Computed values

[SevenNet-l3i5 (machine-learned potential)] tetragonal ordered Mg₀.₈Zn₀.₂Se [I4/m]: modulus of rigidity (Hill average) = 33.03 GPa, Hill-averaged Young's modulus = 85.06 GPa, C11 = 106.5 GPa, C12 = 46.22 GPa, C13 = 46.95 GPa, C33 = 107.0 GPa
[PET-OMAD-S (machine-learned potential)] cubic InN: modulus of rigidity (Hill average) = 51.63 GPa, Hill-averaged Young's modulus = 136.8 GPa, C11 = 169.7 GPa, C12 = 110.9 GPa, C44 = 75.23 GPa, max. Γ phonon freq. (computed cell) = 556.8 cm^-1
[PET-OMAD-S (machine-learned potential)] rhombohedral C4 Ca1 Mg3 N8 [R-3m]: modulus of rigidity (Hill average) = 25.73 GPa, Hill-averaged Young's modulus = 70.65 GPa, C11 = 131.0 GPa, C12 = 45.00 GPa, C13 = 60.21 GPa, C33 = 308.5 GPa
[GGA-PBEsol] tetragonal O4 Si1 Ti1 [I-4]: modulus of rigidity (Hill average) = 26.01 GPa, Hill-averaged Young's modulus = 72.24 GPa, C11 = 147.9 GPa, C12 = 79.14 GPa, C13 = 97.19 GPa
[PET-MAD-S 1.6 (machine-learned potential)] tetragonal Au2 Ga1 La1 Ti1 [I-4m2]: modulus of rigidity (Hill average) = 29.19 GPa, Hill-averaged Young's modulus = 80.27 GPa, C11 = 129.8 GPa, C12 = 95.92 GPa, C13 = 87.08 GPa, C33 = 166.8 GPa
[PET-MAD-S 1.6 (machine-learned potential)] ZrTaNb4N6 [P-6m2]: modulus of rigidity (Hill average) = 179.9 GPa, Hill-averaged Young's modulus = 433.1 GPa, C11 = 486.1 GPa, C12 = 161.2 GPa, C13 = 82.92 GPa, C33 = 564.1 GPa
[PET-OMat-S (machine-learned potential)] W3Si4 [I4/mmm]: modulus of rigidity (Hill average) = 153.9 GPa, Hill-averaged Young's modulus = 374.9 GPa, C11 = 342.9 GPa, C12 = 169.0 GPa, C13 = 137.1 GPa, C33 = 426.5 GPa
[MACE-MPA-0 (machine-learned potential)] monoclinic Bi1 Nb1 O6 Sr2 [C2/m]: modulus of rigidity (Hill average) = 43.87 GPa, Hill-averaged Young's modulus = 117.6 GPa, Poisson's ratio (Voigt–Reuss–Hill average) = 0.340, aggregate compressional wave velocity VP = 5.408 km/s, isotropic aggregate VS = 2.661 km/s, Debye temperature ΘD from the average sound velocity = 357.9 K
[PET-OMat-S (machine-learned potential)] Cu2CaSnSe3S [Cm]: modulus of rigidity (Hill average) = 12.37 GPa, Hill-averaged Young's modulus = 34.21 GPa, Poisson's ratio (Voigt–Reuss–Hill average) = 0.384, aggregate compressional wave velocity VP = 3.797 km/s, isotropic aggregate VS = 1.651 km/s, Debye temperature ΘD from the average sound velocity = 188.9 K
[PET-OMAD-S (machine-learned potential)] monoclinic As1 Bi3 Pb2 Zn2 [C2]: modulus of rigidity (Hill average) = 11.72 GPa, Hill-averaged Young's modulus = 31.87 GPa, Poisson's ratio (Voigt–Reuss–Hill average) = 0.360, aggregate compressional wave velocity VP = 2.602 km/s, isotropic aggregate VS = 1.217 km/s, Debye temperature ΘD from the average sound velocity = 127.5 K
[PET-OMat-S (machine-learned potential)] tetragonal Au1 Pt2 Sc3 [P4/mmm]: modulus of rigidity (Hill average) = 39.15 GPa, Hill-averaged Young's modulus = 106.0 GPa, C11 = 158.1 GPa, C12 = 106.4 GPa, C13 = 99.23 GPa, C33 = 157.7 GPa
[PET-OMat-S (machine-learned potential)] rhombohedral Br6 Cd1 Li2 Pb1 [R3]: modulus of rigidity (Hill average) = 7.88 GPa, Hill-averaged Young's modulus = 21.08 GPa, C11 = 34.13 GPa, C12 = 17.54 GPa, C13 = 14.68 GPa, C33 = 33.56 GPa
[MACE-MPA-0+D3(BJ) (machine-learned potential)] trigonal Ca3 S1 Se2 [P-3m1]: modulus of rigidity (Hill average) = 37.21 GPa, Hill-averaged Young's modulus = 91.45 GPa, C11 = 103.8 GPa, C12 = 29.86 GPa, C13 = 36.30 GPa, C33 = 93.40 GPa
[GGA-PBEsol] trigonal C2 Hf1 N2 Nb3 [P3m1]: modulus of rigidity (Hill average) = 168.8 GPa, Hill-averaged Young's modulus = 423.4 GPa, C11 = 497.6 GPa, C12 = 129.5 GPa, C13 = 185.0 GPa, C33 = 620.8 GPa
[PET-OMat-S+D3(BJ) (machine-learned potential)] trigonal ordered HfSe₁.₅S₀.₅ [P-3m1]: modulus of rigidity (Hill average) = 27.52 GPa, Hill-averaged Young's modulus = 66.46 GPa, C11 = 122.1 GPa, C12 = 26.76 GPa, C13 = 9.33 GPa, C33 = 47.10 GPa
[GGA-PBEsol] tetragonal Mo1 Si2 V2 [P4/mbm]: modulus of rigidity (Hill average) = 118.3 GPa, Hill-averaged Young's modulus = 299.6 GPa, C11 = 385.9 GPa, C12 = 168.0 GPa, C13 = 140.8 GPa, C33 = 283.0 GPa
[MACE-MPA-0 (machine-learned potential)] cubic Lu3 Zr1 [Pm-3m]: modulus of rigidity (Hill average) = 37.06 GPa, Hill-averaged Young's modulus = 93.10 GPa, C11 = 94.96 GPa, C12 = 47.88 GPa, C44 = 50.25 GPa, Poisson's ratio (Voigt–Reuss–Hill average) = 0.256
[GGA-PBEsol] orthorhombic ordered GaP₀.₂₅As₀.₅Sb₀.₂₅ [Amm2]: modulus of rigidity (Hill average) = 40.34 GPa, Hill-averaged Young's modulus = 100.5 GPa, Poisson's ratio (Voigt–Reuss–Hill average) = 0.246, hardness (Vickers, empirical estimate) = 6.091 GPa, aggregate compressional wave velocity VP = 4.822 km/s, isotropic aggregate VS = 2.799 km/s
[SevenNet-l3i5 (machine-learned potential)] cubic Bi1 Mn4 Rh4 Sb3 [P-43m]: modulus of rigidity (Hill average) = 25.24 GPa, Hill-averaged Young's modulus = 69.41 GPa, max. Γ phonon freq. (computed cell) = 203.5 cm^-1, energy relative to the composition-weighted average of MnRhSb and MnRhBi in their F-43m forms = 3.362 meV per atom, Poisson's ratio (Voigt–Reuss–Hill average) = 0.375, aggregate compressional wave velocity VP = 3.829 km/s
[PET-MAD-S 1.6 (machine-learned potential)] tetragonal Pd2 Sn1 Ti1 [I4/mmm]: modulus of rigidity (Hill average) = 31.96 GPa, Hill-averaged Young's modulus = 88.91 GPa, C11 = 185.2 GPa, C12 = 89.14 GPa, C13 = 128.4 GPa, C33 = 161.5 GPa
[PET-OMat-S (machine-learned potential)] rhombohedral Co1 Lu2 Ni3 [R-3m]: modulus of rigidity (Hill average) = 53.23 GPa, Hill-averaged Young's modulus = 140.3 GPa, C11 = 204.5 GPa, C12 = 95.69 GPa, C13 = 85.08 GPa, C33 = 216.6 GPa
[GGA-PBEsol] hexagonal As2 P1 Sr3 [P-62m]: modulus of rigidity (Hill average) = 26.84 GPa, Hill-averaged Young's modulus = 67.27 GPa, C11 = 79.22 GPa, C12 = 32.65 GPa, C13 = 27.41 GPa, C33 = 75.65 GPa
[vdW-DF2] monoclinic ordered PbSnSeTe₀.₅S₀.₅ [Cm]: modulus of rigidity (Hill average) = 11.01 GPa, Hill-averaged Young's modulus = 28.85 GPa, max. Γ phonon freq. (computed cell) = 171.5 cm^-1, Poisson's ratio (Voigt–Reuss–Hill average) = 0.310, aggregate compressional wave velocity VP = 2.584 km/s, isotropic aggregate VS = 1.356 km/s
[PET-MAD-S 1.6 (machine-learned potential)] tetragonal ordered In₀.₂₅Ga₀.₅Al₀.₂₅Sb [I-4]: modulus of rigidity (Hill average) = 25.30 GPa, Hill-averaged Young's modulus = 64.31 GPa, C11 = 70.05 GPa, C12 = 35.49 GPa, C13 = 35.53 GPa, C33 = 68.11 GPa
[GGA-PBEsol] Na6AsPS8 [Pm]: modulus of rigidity (Hill average) = 5.23 GPa, Hill-averaged Young's modulus = 14.59 GPa, max. Γ phonon freq. (computed cell) = 543.8 cm^-1, energy relative to the composition-weighted average of Na₃AsS₄ and Na₃PS₄ in their Pmn21 forms = 0.256 meV per atom, Poisson's ratio (Voigt–Reuss–Hill average) = 0.396, aggregate compressional wave velocity VP = 3.916 km/s
[GGA-PBEsol] Ga2AlPSb2 [Imm2]: modulus of rigidity (Hill average) = 34.60 GPa, Hill-averaged Young's modulus = 87.26 GPa, Poisson's ratio (Voigt–Reuss–Hill average) = 0.261, hardness (Vickers, empirical estimate) = 5.225 GPa, aggregate compressional wave velocity VP = 4.746 km/s
[SevenNet-0 (machine-learned potential)] monoclinic Ag1 Au2 Zn1 [C2/m] (remark: doubtful: it relaxed to a cell whose proportions differ from the given one's by over 8%): modulus of rigidity (Hill average) = 10.79 GPa, Hill-averaged Young's modulus = 31.26 GPa, Poisson's ratio (Voigt–Reuss–Hill average) = 0.448, aggregate compressional wave velocity VP = 2.898 km/s, isotropic aggregate VS = 0.890 km/s, Debye temperature ΘD from the average sound velocity = 116.8 K
[PET-MAD-S 1.6 (machine-learned potential)] orthorhombic C1 Si1 V1 W1 [Pmm2]: modulus of rigidity (Hill average) = 110.9 GPa, Hill-averaged Young's modulus = 284.9 GPa, Poisson's ratio (Voigt–Reuss–Hill average) = 0.284, aggregate compressional wave velocity VP = 6.348 km/s, isotropic aggregate VS = 3.487 km/s, Debye temperature ΘD from the average sound velocity = 498.6 K
[PET-OMat-S (machine-learned potential)] cubic Cu1 Mg1 Pd2 [Fm-3m]: modulus of rigidity (Hill average) = 41.97 GPa, Hill-averaged Young's modulus = 112.7 GPa, C11 = 140.1 GPa, C12 = 108.9 GPa, C44 = 79.36 GPa, Poisson's ratio (Voigt–Reuss–Hill average) = 0.343
[PET-OMAD-S (machine-learned potential)] orthorhombic Sc2 Se3 [Immm]: modulus of rigidity (Hill average) = 35.74 GPa, Hill-averaged Young's modulus = 87.45 GPa, Poisson's ratio (Voigt–Reuss–Hill average) = 0.224, aggregate compressional wave velocity VP = 4.662 km/s, isotropic aggregate VS = 2.781 km/s, Debye temperature ΘD from the average sound velocity = 320.0 K
[PET-OMAD-S (machine-learned potential)] monoclinic Cu4 S1 Te3 Ti1 [Cm]: modulus of rigidity (Hill average) = 27.86 GPa, Hill-averaged Young's modulus = 73.06 GPa, max. Γ phonon freq. (computed cell) = 385.1 cm^-1, energy relative to the composition-weighted average of Cu₄TiS₄ and Cu₄TiTe₄ in their I-42m forms = 9.666 meV per atom, Poisson's ratio (Voigt–Reuss–Hill average) = 0.311, aggregate compressional wave velocity VP = 4.048 km/s
[PET-OMat-S (machine-learned potential)] Hf3Pt2Au [P4/mmm]: modulus of rigidity (Hill average) = 26.95 GPa, Hill-averaged Young's modulus = 76.64 GPa, C11 = 191.3 GPa, C12 = 151.6 GPa, C13 = 152.6 GPa, C33 = 181.5 GPa